Crystal & Space group & Case & Theory & Remark & Result \\
\hline
Cs2GeCl6 & Fm-3m & (111) surface, 5.7 Å film & DFT (PBE) & - & CBM depth below vacuum 3.98 eV \\
TiMo3Se3Te5 & P3m1 & - & rev-vdW-DF2 & - & density of states within about 0.4 eV of the Fermi energy 0.305 states/eV per atom \\
MoGaAs & No. 107 & point defect Pb_Mo, Pb doping level: 11.1% & DFT (PBEsol) & - & density of states within about 0.4 eV of the Fermi energy 0.366 states/eV per atom \\
Ga₂NP & No. 156 & - & vdW-DF-C09 & - & density of states within about 0.2 eV of the Fermi energy 0.084 states/eV per atom \\
α-WB & I41/amd & Ta substituting for W, 12.5% Ta & DFT (PBE) & - & density of states within about 0.4 eV of the Fermi energy 0.303 states/eV per atom \\
Ca₃SnSe₄ & No. 47 & point defect Fᵢ⁰, 32-atom supercell, elemental reference states & r2SCAN+D3(BJ) & doubtful: it includes the strain energy of another functional's geometry & formation energy -3.22 eV \\
MgZn₂HgSe₄ & No. 25 & point defect S_Se (next to 2 Hg and 2 Zn), 1 out of 16 & DFT (PBE) & - & energy of substitution -0.04 eV \\
ordered Ta₀.₆Nb₀.₄C & No. 71 & - & DFT (PBEsol) & - & cell parameter a 3.146 Å; cell length b 4.446 Å; lattice parameter c 15.70 Å; density 11.93 g/cm3; avg. NN distance rNN 2.219 Å; shortest nearest-neighbor distance 2.218 Å \\